Task: estimate the transition-state theory on HSE06-D3(BJ)//r²SCAN+rVV10 with a ωB97M-V cluster correction result for the reaction SiH2Cl2(g) → SiH2Cl* + Cl* (dissociative adsorption) at two bonded surface atoms (bare Si and bare Si) on otherwise hydrogen-covered silicon (110) surface (surface supercell of 1.25 nm²) (remark: r2SCAN+rVV10 missed its lab check on barriers).
Answer: log10 of the rate constant of crossing the barrier in s⁻¹ (from the adsorbed state, 800 °C) 11.3 and log10 of the rate constant of crossing the barrier in s⁻¹ (from the adsorbed state, 1000 °C) 11.3

Task: estimate the transition-state theory on rev-vdW-DF2//r²SCAN+rVV10 result for the reaction O-SiPh(OMe)2* + H2O → O-SiPh(OH)(OMe)* + MeOH (co-reactant's ligand exchange; following O-H* + SiPh(OMe)3 → O-SiPh(OMe)2* + MeOH; the grafted Si is bonded to one O of the surface) on amorphous SiO2 with 4.1 OH groups per square nanometer (surface supercell of 1.45 nm²) (remark: r2SCAN+rVV10 missed its lab check on barriers; a higher saddle may lie on the way; one patch of a glass that a learned potential made).
Answer: log10 of the rate constant of crossing the barrier in s⁻¹ (from the adsorbed state, 300 °C) 2.2 and log10 of the rate constant of crossing the barrier in s⁻¹ (from the adsorbed state, 400 °C) 3.5

Task: estimate the transition-state theory on rev-vdW-DF2//r²SCAN+rVV10 result for the reaction Ge2H6(g) → GeH3* + GeH3* (dissociative adsorption) at two bonded surface atoms (bare Ge and bare Ge) on otherwise hydrogen-covered silicon (110) surface (surface supercell of 1.25 nm²) (remark: r2SCAN+rVV10 missed its lab check on barriers).
Answer: log10 of the rate constant of crossing the barrier in s⁻¹ (from the adsorbed state, 800 °C) 9.1 and log10 of the rate constant of crossing the barrier in s⁻¹ (from the adsorbed state, 1000 °C) 9.6